Formula  Space group  Functional  Average distance from S to its 5 nearest neighbors [Å]  Average distance from Se to its 5 nearest neighbors [Å]
YAgSeS  Cm  DFT-HSE06  2.706  2.814